Computed values

- dimerized Si(100)-(2×1) with one terminal Si-F bond per dimer atom, etch step (*Si)SiF3 + HCl(g) → *SiH + SiClF3(g) (HCl breaking the last Si-Si back bond; once the site has reacted with 2 F2), simulation cell of 1.18 nm²: HSE06-D3(BJ)//r²SCAN+rVV10 with a CCSD(T) cluster correction (remark: r2SCAN+rVV10 missed its lab check on barriers; may include the relief of strain in an etched pit) backward barrier from the surface-bound products 3.37 eV